{"formula": "freestanding (111)-oriented film of R3-phase HfO₂ (5 cation layers thick)", "case": "indexed on a 5.1 × 5.1 × 5.1 Å cell, with 2 × (O replaced by 2 F) on each face per 44 Å² cell, faces named by its polarization as cut", "xc": "r²SCAN+rVV10", "remark": "not checked against measurements; the film left that phase as it relaxed, and what it became depends on the search", "interplanar spacing of cation planes 1 and 2, indexed from the surface the polarization points toward [Å]": 3.126, "interplanar spacing of cation planes 2 and 3, indexed from the surface the polarization points toward [Å]": 3.122, "interplanar spacing of cation planes 3 and 4, indexed from the surface the polarization points toward [Å]": 3.123, "interplanar spacing of cation planes 4 and 5, indexed from the surface the polarization points toward [Å]": 3.126}
{"formula": "freestanding ZrO₂ membrane with (010) faces and 6 cation layers, derived from the monoclinic P21/c polymorph", "case": "1 × (2 N replacing 3 O) per surface in a 27 Å² cell", "xc": "r²SCAN+rVV10", "remark": "not checked against measurements", "cation layer 1–2 spacing (surface layer = 1, avg. of both sides) [Å]": 2.165}